Calculated properties

Crystal  Space group  Case  Theory  Remark  Result
low quartz (SiO2)  -  germanium–hafnium complex (GeSi–HfSi), charge -1, spin 1/2, about C1 symmetry, nucleus: O with 1 Si at 1.61 Å, 1 Ge at 1.96 Å and 1 Hf at 2.55 Å, 1.96 Å from the atom with the most spin  HSE  a lower, rearranged state exists  isotropic ¹⁷O HFCC -132 MHz; anisotropic part b of the ¹⁷O hyperfine interaction (A∥ = a_iso + 2b) -24.1 MHz; eQV_zz/h at the ¹⁷O nucleus 3.98 MHz; EFG asymmetry parameter η 0.78; spin-up minus spin-down electron count in the atom's Voronoi cell 0.155 electrons; PAW-sphere s spin population of the atom 0.015 electrons
monoclinic HfO2  P21/c  interstitial W, in its lowest form at each charge  DD-r²SCAN  not checked against measurements  V_rel (q = +1, E_F = VBM) 17.9 Å³; defect relaxation volume in charge state +1 at E_F = E_CBM 19.1 Å³
a Ga dangling bond (backed by three N) near the interface of SiO2 on the polar faces of Al0.25Ga0.75N  -  0.6 Å into the Al0.25Ga0.75N from interface 1, the metal face, (0001), of Al0.25Ga0.75N against SiO2, total charge 0, reaction: among the atoms of Ga-H + HF, a step that breaks Ga-H and F-H and forms Al-F and H-H  r²SCAN+rVV10  one path at one site in one model; a more direct path may be much lower; an end point may not be fully relaxed; the path dips below its start; not checked against measurements  energy barrier from the initial state to the transition state 0.10 eV
substitutional Cl on the O site in amorphous In-Ga-O (In:Ga = 3:1)  -  -  HISS  a learned potential made the glass; not checked against measurements; some sites trap no further electrons; some of its traps are shallow in r2SCAN, and may ionise in a larger cell  transition energy E(+1/-1), standard deviation over sites 0.50 eV
gaseous PtCpMe3  -  name: (cyclopentadienyl)trimethylplatinum  ωB97X-D3(BJ)  -  q_Hirshfeld(Pt) 0.49 e; Hirshfeld fragment charge of Cp -0.10 e; Hirshfeld partial charge on each Me ligand -0.13 e
W–O bond cleavage in WO2(OH)-OWO2OH (a cluster model of WO3) by Cl⁻ in aqueous solution  -  3 additional explicit water molecules, 1 M etchant, pathway in which the metal first binds the incoming group  r²SCAN-D4/SMD//B3LYP-D4  this method missed its lab check; includes the metal's uptake of water; the metal may hold too few waters; forms with a further bridge, which can be much lower, were left out  Gibbs free energy of association of the separated reactants into the reactant complex at 25 °C -53.8 kJ/mol; activation free energy from the separated reactants to the first transition state (W–Cl bond formation) at 25 °C -46.4 kJ/mol; Gibbs free energy change from the separated reactants to the bond-intact intermediate bearing a new non-water ligand on the metal center at 25 °C -57.0 kJ/mol; relative Gibbs energy of the post-reaction complex (25 °C, separated reactants as zero) -19.3 kJ/mol
Si0.75Ge0.25 grown pseudomorphically on Si(001)  -  Si atom (bonded to 3 Si at 2.35 to 2.40 Å; 2.1 Å from the defect's centre; 7.6 Å into the Si from the other interface) at a Si vacancy (charge -1; spin moment 1 μB; 7.5 Å into the Si from the interface) in a stack  r²SCAN ΔSCF on HSE06 geometries  atoms' shifts narrowly missed their lab check; one small model of the interface; the mean of any spin-split line; includes a move of the unpaired electrons, which photoemission may not show; the frozen core made Si's shifts 12% too large in test molecules; includes this model's interface dipole  Si 2p binding energy shift referenced to the average in the interior of defect-free Si0.75Ge0.25 -0.99 eV
Cl diffusion along the Cu(111)/Al-terminated α-Al2O3(0001) coincidence interface  -  13:4 surface unit cells, twist angle 13.9°, in-plane strain in Al2O3 of -4.2% and -4.2%  GGA-PBEsol  the same calculation in r2SCAN missed its lab check; an idealized interface; metastable, as the host can rebuild around the defect; the cell's two interfaces act on each other across the thin layer  migration energy of the Cl interstitial or interstitialcy along [-101] 0.93 eV; migration energy of the Cl interstitial or interstitialcy along [1-21] 0.93 eV
gaseous W(CO)4  -  name: tetracarbonyltungsten  PBE0-D3(BJ)//ωB97X-D3(BJ)  -  electron affinity (adiabatic) 2.03 eV
TiN/o-Hf0.5Zr0.5O2/TiN stack in short circuit ((001)-oriented Pca2_1 film, Ti-terminated (111) electrodes)  -  8 cation planes thick, ordered alloy, rock-salt TiN strained to fit the film, abrupt single-domain model, polarization counted from cubic fluorite, with Ti in place of all the outermost cations at its top interface, polarized away from the top interface  RPBE on r²SCAN+rVV10 geometries  not checked against measurements; the film became distorted at an interface; the reference film became distorted at an interface  top-interface CBO shift from the stoichiometric-interface value 0.35 eV
amorphous In-Zn oxide (In:Zn = 1:1)  -  Zn atom (bonded to 4 O and 1 H; to 4 O without the defect; 2.09 Å from the defect) at an O vacancy with one H 2.3 Å away (charge -1; as H on metal; the missing O was bonded to 1 In and 3 Zn; the metals nearest to the vacant site are In at 1.5 Å, Zn at 1.7 Å, Zn at 1.9 Å, Zn at 2.4 Å and Zn at 3.4 Å)  LAK on r²SCAN geometries  such values missed their lab check; a learned potential made the glass; it may ionize in a larger cell; metals trap two of the electrons, and in HSE06 such forms are almost never as stable as charge +1  C_Q(⁶⁷Zn) 17.6 MHz
Si  Fd-3m  Si-site Be impurity at the 90-degree Shockley partial dislocation, Burgers vector 1/6⟨112⟩, line along ⟨110⟩, glide plane (111), core structure: glide set, with the single-period reconstruction, one defect per 15.4 Å of line  r²SCAN  -  nearest-neighbor distance of Be in bulk, q = -2 2.21 Å; q_Löwdin(Be), bulk, defect charge -2 1.36 e
sinoite (Si2N2O)  -  boron interstitial (B_i), at the energy minimum of the migration path  r²SCAN  a rival form or path lies close; not checked against measurements  V_rel (q = +3, E_F = VBM) -7.1 Å³; defect relaxation volume in charge state +3 at E_F = E_CBM 24.9 Å³
the reaction Ta(NH2)Cp2* → TaCp2* + NH2* on N-terminated ε-TaN(10-11)  -  -  rev-vdW-DF2  this method puts whole depositions too far uphill  surface reaction energy ΔE, each adsorbate in its own cell -1.29 eV
bare β-Si3N4(0001)  -  Si atom (bonded to 3 C and N; Si-C 1.85 to 1.89 Å, Si-N 1.89 Å) of intact adsorbed SiMe3(NHSiMe3), coverage 0.67 per nm²  r²SCAN on r²SCAN+rVV10 geometries  the surface is metastable, as it has a lower form; at best metastable, as a reacted form is lower  atoms-in-molecules (AIM) charge on Si in the ground state 2.80 e; final-state Bader charge of Si, including the core-hole charge 1.92 e; adsorbate Bader electron gain in the core-hole state (overstates charge transfer) 0.16
aqueous [Y(H3SiO4)2(H2O)6]⁺ ion  -  dodecahedral, singlet, ligand bound by 2 O, protonated at O ×6; ligand, in any protonation state: silicate  ωB97M-V/SMD//B3LYP-D4 with no outer waters  -  WBI(Y–O_ligand) 0.55; Y–O_w Wiberg bond index (min) 0.24; maximum yttrium–water bond order (Wiberg) 0.29
hydroxylated m-ZrO2(001) (7.5 bridging OH nm⁻²) after exchange of 3.7 OH nm⁻² for Cl  -  reaction OH(surface) + HCl(g) → Cl(surface) + H2O(g), surface unit cell of 1.07 nm²  HSE06//r²SCAN+rVV10  not checked against measurements  average ΔE of reaction over the coverage range from zero to the present coverage -0.04 eV; mean energy of reaction for raising the coverage from 1.9 per nm² to this value -0.08 eV
amorphous In-Ga oxide (In:Ga = 2:1)  -  O atom (neighbours Ga at 1.81 Å (which has 4 O), In at 2.05 Å (6 O), In at 2.08 Å (6 O); 3.52 Å from the defect) at an O vacancy (charge +2; the missing O was bonded to 2 In and 1 Ga; nearest metals Ga at 1.9 Å, In at 2.5 Å, In at 2.8 Å, In at 3.2 Å and In at 3.6 Å)  r²SCAN with a full core hole  such values missed their lab check; a learned potential made the glass; includes a lasting rearrangement of the glass  shift in the O K-edge absorption threshold with respect to the same atom without the defect -0.35 eV; centre-of-gravity shift of the O K-edge absorption spectrum with respect to the same atom in the defect-free cell 0.39 eV
Ga-site Sn with added H close to the a-HfO2/a-InGa3Zn2O8 interface  -  within non-crystalline InGa3Zn2O8, 1.2 Å from interface no. 1  r²SCAN  one site in one model; a metastable level in HSE06; the glass itself may hold the carrier; includes a wider rearrangement of the stack; its depth differs with its charge; the same calculation in HSE06 missed its lab check  thermodynamic transition level ε(+1/0) relative to the valence band maximum of amorphous InGa3Zn2O8 1.21 eV
amorphous Y2O3  -  one N2 molecule, at one cell's lowest site, centred 1.99 Å from the nearest atom of the undisturbed glass, closest contact N to Y 2.56 Å  PBE0-D3(BJ) on r²SCAN+rVV10 geometries  not checked against measurements; a learned potential made the glass; bonds of the glass change  E(host + dissolved gas) − E(host) − E(free gas) 0.33 eV
TiN(111) with a full NH adlayer extending the nitrogen sublattice  -  Cl atom (in ClF, which has no bond to the surface; bonded to F; accepting 2 H bonds from N) of reacted ClF3 (split into ClF2 (on Ti) and F (on Ti)), 1.08 nm⁻² coverage  r²SCAN on r²SCAN+rVV10 geometries  an idealized termination; other products may be lower  atoms-in-molecules (AIM) charge on Cl in the ground state 0.34 e
GeO2 on Ge(001)  -  O atom (bonded to 1 H at 1.01 Å and 2 Ge at 1.89 to 1.98 Å; bonded to the added H; 0.6 Å into the amorphous GeO2 from the interface) at interstitial H (charge +1; 1.0 Å into the amorphous GeO2 from the interface) in a stack  PBEsol ΔSCF on HSE06 geometries  atoms' shifts narrowly missed their lab check; one small model of the interface  O 1s core-level shift relative to the same atom in the defect-free structure 2.08 eV; O 1s ΔBE, initial-state part (with defect minus without, same atom) 1.87 eV; screening part of the defect-induced O 1s core-level shift (same atom, with vs. without the defect) 0.21 eV
AlN  -  sodium atom occupying an aluminum lattice site (NaAl), charge +2, spin 1, about C3v symmetry, nucleus: N with 4 Al at 1.86 to 1.90 Å, 2.86 Å from the atom with the most spin, mean of 6 alike  HSE  the ground state is unsure; may be spin-contaminated  principal component of A(¹⁴N) with the smallest absolute value 0.26 MHz; ¹⁴N HFC principal value A_ii (second largest in magnitude) 0.30 MHz; ¹⁴N hyperfine A-tensor eigenvalue with the largest absolute value 4.79 MHz; part of the ¹⁴N hyperfine constant a_iso due to core-electron spin polarization -1.41 MHz
amorphous Nb2O5  -  reaction Nb-O + H2S → Nb-SH + H-O of one molecule with one Nb-O bond, at one 2.01 Å bond picked for a low transition state, with the attacked Nb bonded to 5 O, and the leaving O to 2 Nb at an angle of 151° to the bond  PBE0-D3(BJ) on r²SCAN+rVV10 geometries  not checked against measurements; a learned potential made the glass; other bonds change too; the search is unsure in glasses with a metal  energy of the pre-reaction complex relative to the gas-phase molecule and the bare glass -0.32 eV
monoclinic Ga2O3  -  aluminum–titanium complex (AlGa–TiGa), charge 0, spin 1/2, on the Ga site with 6 O at a mean 2.00 Å and the Ga site with 6 O at a mean 2.00 Å, about C1 symmetry, nucleus: O with 2 Ga at 1.82 to 1.93 Å and 1 Ti at 2.01 Å, 2.01 Å from the atom with the most spin  HSE  -  smallest-magnitude principal value of the ¹⁷O hyperfine tensor 0.89 MHz; ¹⁷O principal hyperfine coupling constant (middle by magnitude) 6.65 MHz; principal component of A(¹⁷O) with the largest absolute value 8.16 MHz; A_iso^core(¹⁷O) -0.26 MHz
aqueous conversion of [Mn(C2O4)(OH)(H2O)3]⁻ (octahedral, sextet, ligand bound by 2 carboxyl O) to [Mn(C2O4)(OH)(H2O)2]⁻ (trigonal bipyramidal, sextet, ligand bound by 2 carboxyl O)  -  balanced by liquid water; ligand, in any protonation state: oxalate  PBE0-D3(BJ)/SMD//B3LYP-D4 with no outer waters  not checked against measurements  standard-state Gibbs free energy change (25 °C) -6.4 kJ/mol
reaction C2H4* → 2 CH2* on Al/Cu-terminated η2-CuAl(001) (axes b < c < a)  -  -  harmonic transition-state theory on optB88-vdW//rev-vdW-DF2  the same calculation in rev-vdW-DF2 missed its lab check on barriers; a much lower path may exist  decadic logarithm of the forward rate coefficient in s⁻¹ at 200 °C -11.8; decadic logarithm of the forward rate coefficient in s⁻¹ at 300 °C -7.4; decadic logarithm of the forward rate coefficient in s⁻¹ at 400 °C -4.3; log10 of the reverse rate coefficient in s⁻¹ per surface site at 300 °C, for unit coverages of the reacting species -6.0; log10 of the fraction of gas-phase collisions with the surface that lead to reaction at 300 °C -11.6
Ge vacancy near the SiO2/strained Si0.75Ge0.25(110) interface (in-plane lattice parameter of Si)  -  depth 4.6 Å in Si0.75Ge0.25 from interface 2, 4 Si nearest neighbours  HSE  one site in one model; the carrier is trapped on other atoms nearby; its rebonding leaves an atom further out short of a bond  net spin moment, q = -1 1 μB; smallest Si-Si interatomic distance across the vacant site (charge state -1) 2.43 Å; maximum Hirshfeld spin moment on a single atom (Si), charge state -1 0.20 μB
zinc-blende ZnS  F-43m  N on S's site, net spin 1 μB at charge 0 and 0 μB at charge -1  DD-r²SCAN  one vibration describes it poorly; from an extrapolated curve; such values missed their lab check  HR factor, q = 0, starting at the q = -1 geometry 51
Ti cluster of 2 atoms on the hydroxylated α-Al2O3(0001) surface, with 15.3 bridging OH per nm²  -  lowest energy found, reactions with the surface allowed  r²SCAN+rVV10  this method missed its lab check; it reacts with the surface, and a lower structure may well be missing  energy per metal atom referenced to the bulk phase of the metal 0.11 eV; per-atom atomisation energy of the adsorbed cluster into gas-phase atoms, leaving the clean slab 4.76 eV
O-site-doped In2O3 (Ia-3) with [I]/([I] + [O]) = 2.08% (9.5×10²⁰ cm⁻³)  -  neutral dopants in a periodic supercell, undoped r2SCAN lattice parameters, without SOC  TASK on r²SCAN geometries  the same calculation in HSE06 missed its lab check  ΔE_BM (pristine host, rigid-band model, equal electron density) 1.128 eV; optical effective mass for the same electron doping modeled by a rigid Fermi-level shift in the undoped host 0.397 m₀; bare plasma frequency ω_p of the pristine host under rigid-band n-type doping to the same carrier density 1.82 eV
pristine Ru(0001)  -  Hf atom (bonded to 4 O, and to Ru of the surface) of intact adsorbed Hf(OtBu)4, 0.63 nm⁻² coverage  PBEsol ΔSCF on r²SCAN+rVV10 geometries  its lab check passed, but had no case like this; its calibration, in a metal, may not carry over; less sure for a transition metal in a compound  E_B(Hf 4f7/2) (E_F = 0, calibrated to one experimental line) 15.12 eV